[r²SCAN] C₄Hf₄NSc (I4/mmm, #139): bulk modulus = 238 GPa
[the study of adsorption in HSE06+D4 (starting from r²SCAN's structures)] Ti₃Al₇ intermetallic (C2/m, #12), (001)-oriented surface: adsorption energy of H by HSE06+D4 = -0.39 eV, adsorption energy of N by HSE06+D4 = -1.39 eV, adsorption energy of H less that of N by HSE06+D4 = 1.00 eV
[r²SCAN] MgO₄SeTh₂ (P4/mmm, #123): computed band gap = 2.75 eV
[r²SCAN+U] nickel iron oxide (Ni₁₉FeO₂₀) (C2/c, #15), gap: HSE06, wavelength: 589, thickness: 500: computed Kane energy of the transition across the least direct gap = 0.00 eV
[r²SCAN] Mg₇N₃Nb₂O₆ (P-3m1, #164): shear modulus = 132 GPa, Young's modulus = 318 GPa
[r²SCAN] Cd₃Na₁₄O₂₀Sb₄ (P1, #1), species: H2O: energy given off on taking up H2O = 1.37 eV per molecule, mass that the first step takes up as H2O = 2.5 %
[HSE06, as a correction to r²SCAN+rVV10] O₆TeW(02-21) surface (R-3, #148) (remark: about 1.3 eV less on a face of like energy): ionisation energy by HSE06 = 9.35 eV, electron affinity by HSE06 at the most stable face = 5.87 eV
[r²SCAN] NiCu2Sn4 (C2/m): net moment = 0.00 μB/atom
[r²SCAN+rVV10] GaAlGe5O13 (P-1): net moment = 0.00 μB/atom
[r²SCAN] scandium copper phosphide (ScCu₄P₂) (P4₂/mnm, #136): bulk modulus = 141 GPa
[r²SCAN+rVV10] NiIrGa2 (Fm-3m): net moment = 0.00 μB/atom
[r²SCAN+rVV10] Ag₈Cs₂Na₂O₂₀Rb₃V₅ (I-42m, #121): density-of-states mass of the electrons = 1.67 mₑ, density-of-states mass of the holes = 2.92 mₑ, electrons' least distance to the next band, among the states near their edge = 0.00 eV, electron mass in the lightest direction = 1.09 mₑ, electron mass in the heaviest direction = 9.04 mₑ, distance from the electrons' edge to the other spin's = 0.00 eV